Simulation summary

- surface oxygen on a monolayer Pt film on Ru(0001) after 3 × 10⁻⁶ Torr·s of O2 at 350 K: the mean of r²SCAN and BEEF-vdW adsorption energy of the last O atoms -0.37 eV, mean O adsorption energy -0.31 eV
- Rh Σ27(115) GB with P segregated to interstitial position 1: DFT (r2SCAN) segregation energy per defect -1.77 eV, excess volume 0.677 Å
- oxidative addition of the H3Si–OSiH3 bond to Si(SiH3)2: CCSD(T) (PySCF, jul-cc-pV(D+d)Z) insertion barrier -30.75 kJ/mol
- Σ13(134) GB of Mo (one V_Mo each at the loosely and tightly packed sites): DFT (r2SCAN) segregation energy per defect -2.72 eV, boundary energy 2.351 J/m², excess volume 0.285 Å, specific resistance 0.747 fΩ m²
- Al for Si in plane 2 (site 2, with 4 Si as neighbours) at a contact of amorphous Ti0.33Si0.67 on Si, sample 4: DFT (r2SCAN) volume added by the dopant 1.39 Å³, energy left once the dopant is taken out 0.0026 eV, volume change left once the dopant is taken out, in size 0.083 Å³
- H migration in charge state +1 along the Si⁰–Si²⁺–O path at the Si(001)/SiO2 interface (model A, entry 20, Si–Si bond length 2.36 Å, Si–O–Si bond angle 139°): hybrid DFT (HSE06) formation energy relative to the atom in crystalline Si and a host with the same charge -1.38 eV, energy change in the hop -0.170 eV, migration barrier 1.66 eV
- a Σ9(114) grain boundary in W with O in hole 1, in a 2-fold cell: r²SCAN (our DFT code, on a learned potential's structure, coarse mesh) segregation energy per defect -2.57 eV, boundary energy 1.73 J/m²
- O2 on Pt(111), with oxygen at 1/4 ML: r²SCAN (our DFT code, free layers: 2, k points: 12, layers: 4, spin orbit: False, vacuum ang: 18) O2 dissociation barrier 0.57 eV, O2 dissociative adsorption energy -1.11 eV, work function before O2 arrives 5.86 eV
- phosphorus dopant replacing silicon at film site 12, next to 4 Ti and 4 Si atoms, in sample 1 of an amorphous Ti0.33Si0.67 contact to silicon: r²SCAN (VASP, relaxed, k points: 4) segregation energy from the bulk -0.72 eV, shift of the electron barrier 0.027 eV, volume added by the dopant -1.20 Å³
- a Σ27(115) grain boundary in Ir with B in hole 1 and S for its roomy atom and Si for its tight atom: PET-MAD (a learned potential, grain ang: 18, relaxed ang: 12) segregation energy per defect -1.35 eV, boundary energy -0.21 J/m², excess volume 1.23 Å
- Σ11(113) grain boundary in Cu with O at interstitial site 1 (2-fold supercell): r²SCAN (our DFT code, on a learned potential's structure, mesh ang: 28, transmission mesh ang: 130) specific resistance 0.69 fΩ m²
- oxygen adlayer formed by exposing Zr(0001) to 116 langmuirs of O2 at 400 K: r²SCAN (VASP) adsorption energy of the last O atoms -5.04 eV, mean O adsorption energy -6.00 eV
- (10-11) grain boundary in ruthenium doped substitutionally with sulfur at the site of small local atomic volume: LDA (Quantum ESPRESSO, on a learned potential's structure, mesh ang: 32) segregation energy per defect -1.38 eV
- interstitial S in the amorphous film of an a-Ti0.62(Si,Ge)0.38/Si0.5Ge0.5 contact (site 1, 4 Ti, 2 Ge and 1 Si neighbors, sample 4): r²SCAN (our DFT code, on VASP's structure, k points: 4) segregation energy from the bulk -2.61 eV, shift of the electron barrier 0.07 eV
- Ir Σ11(113) GB in a 2× supercell with co-segregated interstitials Si (site 1) and B (sites 2 and 3): r²SCAN (CP2K, on a learned potential's structure) specific resistance 1.067 fΩ m²
- Sn in a void of the film (site 2, with 3 Ti and 6 Si as neighbours) at a contact of amorphous Ti0.50Si0.50 on Si, wide sample 7: DFT (r2SCAN) volume added by the dopant 22.1 Å³, energy left once the dopant is taken out 0.0014 eV, volume change left once the dopant is taken out, in size 0.044 Å³
- O hopping along O-V(for Si³⁺)-CH2(for O) in amorphous SiO2 with an oxygen vacancy (around 110: Si-O-Si 148° and 155°): PET-MAD (a learned potential) migration barrier 0.15 eV
- (110) twist grain boundary (Σ = 3) of Cu with its lattice site of large atomic volume left vacant: r²SCAN (VASP, on a learned potential's structure, cutoff ev: 450, mesh ang: 32) segregation energy per defect -0.0898 eV, boundary energy 1.471 J/m²
- Se migration along the Si⁰-Si²⁺-O path at the Si(001)/SiO2 interface under -1.5% strain (model B, entry 21, Si-Si bond length 2.35 Å, Si-O-Si bond angle 142°): HSE06 (VASP, on a learned potential's structure, mesh: 2) energy change in the hop 2.73 eV
- substitutional As on Si site 1 of plane 2, with 4 Si nearest neighbors, in sample 4 of an amorphous Co0.50Si0.50 contact to Si: HSE06+SOC segregation energy from the bulk -0.74 eV, shift of the electron barrier -0.210 eV
- oxygen on a monolayer of Os on Pt on Os(0001) at +4% strain: r²SCAN (VASP, free layers: 2, k points: 12, layers: 4) O adsorption energy at 1/4 ML -3.43 eV, change in work function at 1/4 ML -0.30 eV
- oxygen adlayer formed by exposing Os(0001) to 100 langmuirs of O2 at 300 K: kinetic Monte Carlo on BEEF-vdW (Quantum ESPRESSO) oxygen coverage 0.68 ML
- arsenic dopant replacing silicon at film site 11, next to 6 Ti and 2 Si atoms, in sample 2 of an amorphous Ti0.62Si0.38 contact to silicon: HSE06+SOC segregation energy from the bulk -0.77 eV, shift of the electron barrier -0.047 eV
- Ga substituting for Si in atomic layer 1 of the interface between amorphous Ti0.50Si0.50 and Si (site 3, coordinated by 2 Ti and 3 Si, sample 15): HSE06+SOC segregation energy from the bulk -1.25 eV, shift of the electron barrier 0.096 eV
- Σ11(113) grain boundary in Mo with C at interstitial site 1 and a vacancy at the most open host site: PET-MAD (a learned potential) segregation energy per defect -0.94 eV, excess volume 0.743 Å
- Σ = 3 (112) boundary in copper with one S_Cu per 2× cell at the site of large free volume: r²SCAN (our DFT code, on a learned potential's structure, mesh ang: 24) segregation energy per defect -0.55 eV
- O_ads on Ir(111) covered with one monolayer of Cu: r²SCAN (our DFT code, free layers: 2, k points: 12, layers: 4) O adsorption energy from 1/2 to 1 ML 0.4 eV
- oxidative addition of the H3Si–SnH3 bond to B(OCH3): ωB97M-V (PySCF) insertion barrier 65.14 kJ/mol
- boron impurity in a cavity of the amorphous Hf0.50Si0.50 overlayer at its contact with the silicon substrate (site 2, neighbouring 3 Hf and 5 Si, sample 3): HSE06+SOC segregation energy from the bulk -0.1 eV, shift of the electron barrier 0.038 eV
- Se for Si in plane 4 (site 2, with 2 Ge and 2 Si as neighbours) at a contact of amorphous Ti0.50(Si,Ge)0.50 on Si0.5Ge0.5, sample 13: HSE06 (VASP, unrelaxed, k points: 2) segregation energy from the bulk -0.89 eV, shift of the electron barrier -0.960 eV
- O_ads on Ru(0001) covered with one monolayer of Al: r²SCAN (our DFT code, free layers: 2, k points: 12, layers: 4) O adsorption energy from 1/2 to 1 ML -4.79 eV
- Sn-doped a-Ti0.62(Si,Ge)0.38/Si0.5Ge0.5 interface (sample 3, dopant on Si site 1 in layer 1, coordination 3 Ti + 2 Ge + 1 Si): DFT (r2SCAN) volume added by the dopant 8.09 Å³, energy left once the dopant is taken out 0.00028 eV, volume change left once the dopant is taken out, in size 0.032 Å³